Simulation summary

| Compound | Space group | Theory | Energy above the convex hull [meV/atom] | ρ_calc [g/cm^3] |
|---|---|---|---|---|
| rhombohedral FeNb3P6O24 | #146 | r2SCAN+U | 0.0 | 3.13 |